First-principles data

| Formula | System | Functional | Remark | ⁷¹Ga quadrupolar coupling constant C_Q [MHz] |
|---|---|---|---|---|
| a-InGaZnO4 at a low density of 5.53 g/cm³ | Ga atom (bonded to 5 O; 2.63 Å from the defect) at interstitial H (charge +1; as a hydroxyl; nearest metals In at 2.6 Å, Ga at 2.6 Å, In at 3.0 Å, Ga at 3.0 Å and Zn at 3.5 Å) | HSE06 on r2SCAN geometries | such values missed their lab check; a learned potential made the glass; includes a lasting rearrangement of the glass | -18.7 |